crystal; space group; case; method; remark; result
Sc4PdGa3; Pmm2; neutral Ga vacancy (site 1 of 3), 32-atom cell, from the pure elements; r2SCAN; -; defect formation energy 2.12 eV
Ti5C2N3; Immm; -; PET-MAD-S 1.6 (machine-learned potential); -; volume 9.8 Å³/atom
UO₂Br; Cmcm; sheet, N = 2 layers; TASK; -; ionization energy 6.18 eV
RbBaRhF₆; F-43m; -; LDA; -; "calculated widest gap near the Fermi level 2.101 eV; calculated gap between filled and empty levels 2.101 eV"
RuPt₄Pd₃ (100); I4/mmm; 9.7-Å-thick slab; mBEEF; -; density of states within about 0.2 eV of the Fermi level 1.577 states/eV per atom
CsNa₂TaS₄ (100); I-42m; 3.6-Å-thick slab; r2SCAN; -; electron affinity 2.91 eV
SnSb₃; Pmm2; Bi_Sb (next to 2 Sb and 4 Sn), 1 of 24 replaced; r2SCAN; doubtful: the cells may differ in a second way, such as a distortion that only some of them made, so their differences needn't come from the stated change; density of states within about 0.4 eV of the Fermi level 0.441 states/eV per atom
SrLaGa₂ (010); P2₁/m; 4.3-Å-thick slab; HSE12s; doubtful: it includes the strain energy of another functional's geometry; surface energy 0.80 J/m2
Sc₂InHf₂N₅; C2/m; neutral V_N (next to 3 Hf and 3 In), 30-atom cell, μi = μi(pure element); PBEsol; -; defect formation energy 2.22 eV
Ti₂Rh₉Zn; P4/mmm; neutral Rh_Ti, simulation box of 48 atoms; r2SCAN; -; density of states within about 0.4 eV of the Fermi level 0.880 states/eV per atom
TiTa2C2; C2/c; (110) surface, 13.3 Å film; HSE06; -; calculated band gap 0.00 eV
AlB2-type NbB₂; P6/mmm; -; r2SCAN; -; density of states within about 0.4 eV of the Fermi level 0.328 states/eV per atom
cubic perovskite SrSiO₃; -; Er_Sr, dopant: Er, 12.5%; PBEsol; -; "lattice constant a 3.656 Å; mean distance from the doped site to its 12 nearest neighbours 2.551 Å; change in volume per atom 0.335 %"
L12 Mn3Sb; Pm-3m; (111) surface, 8.7 Å film; rev-vdW-DF2; doubtful: it includes the strain energy of another functional's geometry; surface energy 1.07 J/m2
MgSc₅Pt₄; P4/mmm; -; PBEsol; -; bulk modulus 93 GPa
hexagonal LiO; -; Ti_Li (site 2 of 2), 1 of 16 replaced; DD-RSH-CAM; -; "calculated gap between filled and empty levels 3.795 eV; net spin moment of the cell 3 μB; largest spin moment on one atom 0.504 μB"